Q: What does HSE06 hybrid DFT give for Ta$_3$Sb (space group Pm$\bar{3}$m) (remark: doubtful: it includes the strain energy of another functional's geometry)?
A: The formation energy per atom is -0.12 eV/atom.

Task: estimate the vdW-DF-cx result for In$_2$LaNaCl$_6$ (space group R3).
Answer: formation energy per atom -1.86 eV/atom